Computed values

monoclinic Sc3ZnO (space group C2/m, No. 12) by r2SCAN => abs. cross section per particle volume (small sphere in water, 400–700 nm) 24 μm²/μm³, abs. cross section per particle volume (small sphere in water, 700–1350 nm) 6.4 μm²/μm³
monoclinic Ba6BiS2I3 (space group C2/m, No. 12) by r2SCAN+rVV10 => density of states at the Fermi level 0.38 per eV per atom
orthorhombic RuIr5 (space group Cmmm, No. 65) by r2SCAN => real part of the dielectric function at 633 nm -23, imaginary permittivity ε″ at 633 nm 39
monoclinic C10H16Cl5Cu3N4Se2 (space group C2/c, No. 15) by r2SCAN+rVV10 => EFG tensor eigenvalue V_zz for Se -65.9 ×10²¹ V/m², quadrupole asymmetry parameter for selenium 0.30
orthorhombic La2PdPt (space group Amm2, No. 38) by r2SCAN => λ at the reflectance dip 510 nm, R at the reflectance dip 40 %
monoclinic AgRhSe2 (space group C2/m, No. 12) by r2SCAN => occupation n_4d per Ag atom 9.8, Ag 4d-band center vs. VBM (occupied states) -3.99 eV, occupation n_4d per Rh atom 8.0, Rh 4d-band center vs. VBM (occupied states) -2.51 eV, occupation n_4p per Se atom 4.5, Se 4p-band center vs. VBM (occupied states) -3.55 eV
Ba2GeAs2 (space group P21/c) by r2SCAN+rVV10 => shear modulus μ 24.4 GPa, elastic modulus (E) 60.6 GPa, Poisson's ratio σ 0.24, calculated density 5.29 g cm⁻³, modulus of hydrostatic compression 38.9 GPa, universal anisotropy index A^U 0.68
KAs (space group P212121) by r2SCAN+rVV10 => shear modulus μ 9.5 GPa, elastic modulus (E) 24.6 GPa, Poisson's ratio σ 0.30, calculated density 3.11 g cm⁻³, modulus of hydrostatic compression 20.0 GPa, universal anisotropy index A^U 0.93